Computed values

| compound | space group | theory | magnetic moment at the In site [μB] |
|---|---|---|---|
| monoclinic Ba6CuIn2N | #12 | DFT-r2SCAN | 0.27 |